First-principles data

| Formula | Space group | System | Method | Result |
|---|---|---|---|---|
| La2AgGaSe5 | Cmc21 | at 300 K | r2SCAN+rVV10 | median free path (heat carriers) 14 nm; median speed (heat carriers) 1.7 km/s; median lifetime (heat carriers) 7.0 ps |
| NaNbO3 | R3c | at 300 K | DFT (r2SCAN) | frequency below which heat is carried (50%) 93 cm-1; frequency below which heat is carried (90%) 326 cm-1 |